Simulation summary

FeCo5Li2 in I4/mmm, ε = -2.4% along [100], all other strain components zero by GGA-PBEsol -> net magnetic moment μ 1.2 μ_B/atom
tin ditelluride in P63mc, (0001) in-plane biaxial strain of -2% by HSE06 hybrid DFT -> near-Fermi-level density of states (DOS, window half-width ≈ 0.2 eV) 0.239 states/eV per atom